Simulation summary

YbPtIn (space group P-62m) by DFT-r2SCAN → main component Vzz of the EFG tensor at In -2.26 ×10²¹ V/m², asymmetry parameter η of the In EFG tensor 0.05, magnitude of e²qQ/h at the In site 42.2 MHz, max. NQR freq. (In) 7.04 MHz
Zr6CoCu (space group I4/mmm) by DFT-r2SCAN → average spin moment per Co atom including induced moments 1.07 μ_B